Computed values

With r2SCAN meta-GGA, we obtain for C15 PrFe2 [Fd-3m] an imaginary dielectric function ε2 (interband only) at 0.5 eV of 60, an imaginary dielectric function ε2 (interband only) at 0.75 eV of 50, an imaginary dielectric function ε2 (interband only) at 1 eV of 52, an imaginary dielectric function ε2 (interband only) at 1.25 eV of 42, an imaginary dielectric function ε2 (interband only) at 1.5 eV of 32 and an imaginary dielectric function ε2 (interband only) at 2 eV of 27. With r2SCAN meta-GGA, we obtain for ScRu6Al5 [Immm] an imaginary dielectric function ε2 (interband only) at 0.5 eV of 97, an imaginary dielectric function ε2 (interband only) at 0.75 eV of 40, an imaginary dielectric function ε2 (interband only) at 1 eV of 21, an imaginary dielectric function ε2 (interband only) at 1.25 eV of 12, an imaginary dielectric function ε2 (interband only) at 1.5 eV of 7.7 and an imaginary dielectric function ε2 (interband only) at 2 eV of 5.3. With r2SCAN meta-GGA, we obtain for ZrTi2Ru [Immm] an imaginary dielectric function ε2 (interband only) at 0.5 eV of 50, an imaginary dielectric function ε2 (interband only) at 0.75 eV of 36, an imaginary dielectric function ε2 (interband only) at 1 eV of 32, an imaginary dielectric function ε2 (interband only) at 1.25 eV of 35, an imaginary dielectric function ε2 (interband only) at 1.5 eV of 33 and an imaginary dielectric function ε2 (interband only) at 2 eV of 28. Calculations on V2CrAl [P4/mmm] with r2SCAN meta-GGA yield an imaginary dielectric function ε2 (interband only) at 3 eV of 29 and an imaginary dielectric function ε2 (interband only) at 5 eV of 7.4. Calculations on La4AsP2Te [P2/m] with r2SCAN+rVV10 yield an imaginary dielectric function ε2 (interband only) at 3 eV of 7.5 and an imaginary dielectric function ε2 (interband only) at 5 eV of 7.6. With r2SCAN meta-GGA, we obtain for Mg5Rh4Pd [P4/mmm] an imaginary dielectric function ε2 (interband only) at 0.5 eV of 57, an imaginary dielectric function ε2 (interband only) at 0.75 eV of 37, an imaginary dielectric function ε2 (interband only) at 1 eV of 19, an imaginary dielectric function ε2 (interband only) at 1.25 eV of 13, an imaginary dielectric function ε2 (interband only) at 1.5 eV of 13 and an imaginary dielectric function ε2 (interband only) at 2 eV of 14. With r2SCAN meta-GGA, we obtain for YMnAl5 [P4/mmm] an imaginary dielectric function ε2 (interband only) at 3 eV of 15 and an imaginary dielectric function ε2 (interband only) at 5 eV of 9.5. Calculations on Sc3IrIn2Al3 [P-62m] with r2SCAN meta-GGA yield an imaginary dielectric function ε2 (interband only) at 0.5 eV of 51, an imaginary dielectric function ε2 (interband only) at 0.75 eV of 32, an imaginary dielectric function ε2 (interband only) at 1 eV of 23, an imaginary dielectric function ε2 (interband only) at 1.25 eV of 20, an imaginary dielectric function ε2 (interband only) at 1.5 eV of 21 and an imaginary dielectric function ε2 (interband only) at 2 eV of 20. With r2SCAN meta-GGA, we obtain for Ca2SnN [Cmcm] an imaginary dielectric function ε2 (interband only) at 0.5 eV of 0.74, an imaginary dielectric function ε2 (interband only) at 0.75 eV of 1.6, an imaginary dielectric function ε2 (interband only) at 1 eV of 3.3, an imaginary dielectric function ε2 (interband only) at 1.25 eV of 5.5, an imaginary dielectric function ε2 (interband only) at 1.5 eV of 8.0 and an imaginary dielectric function ε2 (interband only) at 2 eV of 8.6. Calculations on SrPd6Sn4 [P-6m2] with r2SCAN meta-GGA yield an imaginary dielectric function ε2 (interband only) at 0.5 eV of 82, an imaginary dielectric function ε2 (interband only) at 0.75 eV of 57, an imaginary dielectric function ε2 (interband only) at 1 eV of 48, an imaginary dielectric function ε2 (interband only) at 1.25 eV of 29, an imaginary dielectric function ε2 (interband only) at 1.5 eV of 14 and an imaginary dielectric function ε2 (interband only) at 2 eV of 14. With r2SCAN meta-GGA, we obtain for V4BC2 [Cmcm] an imaginary dielectric function ε2 (interband only) at 0.5 eV of 76, an imaginary dielectric function ε2 (interband only) at 0.75 eV of 63, an imaginary dielectric function ε2 (interband only) at 1 eV of 43, an imaginary dielectric function ε2 (interband only) at 1.25 eV of 39, an imaginary dielectric function ε2 (interband only) at 1.5 eV of 32 and an imaginary dielectric function ε2 (interband only) at 2 eV of 21. Calculations on NiCuSi [P21/m] with r2SCAN meta-GGA yield an imaginary dielectric function ε2 (interband only) at 0.5 eV of 49, an imaginary dielectric function ε2 (interband only) at 0.75 eV of 36, an imaginary dielectric function ε2 (interband only) at 1 eV of 34, an imaginary dielectric function ε2 (interband only) at 1.25 eV of 37, an imaginary dielectric function ε2 (interband only) at 1.5 eV of 27 and an imaginary dielectric function ε2 (interband only) at 2 eV of 14.